Compound  Symmetry  System  Functional  Remark  Result
V_O–H complex with a single H in a-InGaZnO4 (quenched at 270 K/ps)  -  site average  r2SCAN + transition-state theory  a learned potential made the glass; not checked against measurements; in r2SCAN it would probably ionise first at some sites  log10 of the hop rate (s⁻¹) for the lowest-barrier jump of metal-bound H to form a hydroxyl, charge state +1, 100 °C -2.3; log10 of the hop rate (s⁻¹) for the lowest-barrier jump of metal-bound H to form a hydroxyl, charge state +1, 250 °C 2.1; log10 of the hop rate (s⁻¹) for the lowest-barrier jump of metal-bound H to form a hydroxyl, charge state +1, 400 °C 4.7
the gas-phase reaction SiCl3N(C(CH3)(NCH3))(CH3) → SiCl3NHCH3 + CH3NCCH2  -  -  r2SCAN+rVV10//PBE0-D3(BJ)  not checked against measurements  ΔHr(T = 298 K) 158.2 kJ/mol
AlN  F-43m, #216  γ-line for a rigid shift of 1/2[110] on the (001) plane, d = 1.09 Å between the atomic planes on either side of the cut  r²SCAN  not checked against measurements  unstable SFE with both in-plane and out-of-plane relaxation 5119 mJ/m²; fraction of the full slip at which the generalized stacking fault energy peaks, also relaxed laterally 0.5
alpha-Al2O3  R-3c  Ge migration by the interstitial mechanism, path: the lowest for long-range travel within one plane, charge 0  PBEsol  not checked against measurements  diffusion energy barrier 1.98 eV; migration volume (positive if pressure raises the barrier) 5.8 Å3; dE_m/dε for in-plane biaxial strain, (001) plane (ε > 0 in tension) -146 meV/%; minimum strain derivative of the migration barrier over orientations, uniaxial stress along [100] (tensile strain positive) -142 meV/%; (∂Em/∂ε)_max over orientations, uniaxial stress along [100], tension positive 76 meV/%
fluorinated monoclinic HfO2(-111) surface at a F coverage of 18.3 nm⁻²  -  ligand transfer F* + Al(CH3)3 → CH3* + AlF(CH3)2, which hands CH3 to a top Hf atom (originally bonded to 5 F and 3 O), 1.31 nm² surface cell  HSE06-D3(BJ)//r2SCAN+rVV10  r2SCAN+rVV10 missed its lab check on barriers; a higher saddle may lie on the way; the starting site has a lower form; the surface is metastable, as it has a lower form  activation energy Ea, referenced to the adsorbed state 0.35 eV; energy of the transition state relative to the isolated reactants -0.51 eV; activation energy of the reverse reaction, measured from the adsorbed products 0.98 eV; overall barrier including desorption (largest rise from any state to a later one) 1.66 eV
wurtzite BeO  P63mc  interstitial Li, charge +1  PBEsol  -  distance between Li and its 3 nearest O neighbours 1.78 angstrom; k_stretch(Li–O) for the 3 nearest O atoms 5.0 eV/Å²; distance between Li and its 3 nearest Be neighbours 1.91 angstrom; k_stretch(Li–Be) for the 3 nearest Be atoms 6.4 eV/Å²; 4th to 6th shortest Li–O interatomic distance 2.02 angstrom; radial spring constant between lithium and the 4th to 6th closest oxygen atoms -0.1 eV/Å²
Σ7 (321)[-111] symmetric tilt grain boundary in bcc Mo  -  0 K tensile test along the GB normal without lateral cell relaxation, 450 eV cutoff, 30-site bicrystal with a minimum width of 2.7 Å and a boundary every 13 Å  r²SCAN  not checked against measurements; usually a few % past an instability  ideal tensile strength (maximum normal stress) 24.6 GPa
titanium-doped HfO2 in the polar Pca2_1 phase, Ti on 6.25% of cation sites  -  -3% biaxially strained (001) film, disorder represented by a single Hf30Ti2O64 SQS, concerted polarization flip, polar and spacer layers exchanging roles  HSE06 on r2SCAN+rVV10 geometries  -  calculated bandgap energy (at the transition state) 4.76 eV
Si(100)-(2×1), with one H on each dimer atom  -  reaction SiHCl3 → SiHCl2* + Cl* (opening one of the surface's Si-Si bonds), 1.18 nm² cell  HSE06-D3(BJ)//r2SCAN+rVV10  r2SCAN+rVV10 missed its lab check on barriers; a lower path may exist  activation energy Ea referenced to the adsorbed state 2.42 eV; apparent barrier (transition state vs. separated reactants) 1.96 eV
gas-phase reaction SiH3N(C(CH3)(NCH(CH3)2))(CH(CH3)2) → SiHN(C(CH3)(NCH(CH3)2))(CH(CH3)2) + H2  -  -  rev-vdW-DF2//PBE0-D3(BJ)  the same calculation in ωB97M-V missed its lab check on main-group barriers  single-step activation enthalpy at 298 K 196.4 kJ/mol
amorphous InZnO_x (In/Zn = 1/1)  -  In atom (bonded to 5 O at 2.05 to 2.28 Å), no defects, quench #1  HSE06 on r2SCAN geometries  such values missed their lab check, which had only other elements; a learned potential made the glass  ¹¹⁵In nuclear quadrupole coupling constant (C_Q) 193 MHz
α-cristobalite SiO2(101) surface with a single-silanol density of 4.9 nm⁻²  -  reaction O-SiH2I* + O3 → O-SiHI(OOOH)* (oxidant's insertion; following O-H* + SiH2I2 → O-SiH2I* + HI; the grafted Si is bonded to one O of the surface), 1.63 nm² surface cell  RPBE//r2SCAN+rVV10  not checked against measurements; one determinant describes ozone poorly  Ea (relative to the adsorbed state) 0.26 eV; apparent activation energy (TS relative to the separated reactants) 0.32 eV; reverse activation barrier Ea(rev) 3.24 eV; max(Ej − Ei) over all states i and later states j of the reaction path 0.32 eV
Au  Fm-3m, #225  Au-site Pt at the energy barrier top for 1/6[11-2] shear on (111)  PBEsol on r2SCAN geometries  not checked against measurements  ΔE_seg (site adjacent to the fault plane, nearest position, negative = segregation favored) 0.063 eV; ΔE_seg (most favorable site near the fault, negative = segregation favored) 0.007 eV
SiH3(NMe2) adsorbed on Ir(111), with a quarter layer of O in fcc hollows (2×2)  -  associative (non-dissociative) adsorption at 0.98 nm⁻²  r2SCAN+rVV10  at best metastable, as a reacted form is lower in r2SCAN+rVV10  surface preparation energy (distortion to the adsorption geometry) 0.26 eV; deformation energy of the adsorbate 0.36 eV; adsorbate-surface interaction energy E_int at the adsorbed geometry -2.05 eV; nonlocal vdW term of the adsorption energy -0.62 eV
reaction Rh(CH2CHCH2)3(g) + AlI3(g) + 3/2 H2(g) → RhAl(s) + 3 CH3CHCH2(g) + 3/2 I2(g)  -  -  ωB97M-V with measured sublimation enthalpies and rev-vdW-DF2's formation energy of the solid  this method missed its lab check  ΔH_rxn(298 K) -1.60 eV
diamond-cubic Ge  -  Au(i) migration, path: the lowest for long-range travel, charge +1  r²SCAN  an unconfirmed saddle; this method missed its lab check  migration volume (positive if pressure raises the barrier) -2.7 Å3; dE_m/dε for in-plane biaxial strain, (001) plane (ε > 0 in tension) 16 meV/%; minimum strain derivative of the migration barrier over orientations, uniaxial stress along [110] (tensile strain positive) 3 meV/%; (∂Em/∂ε)_max over orientations, uniaxial stress along [110], tension positive 12 meV/%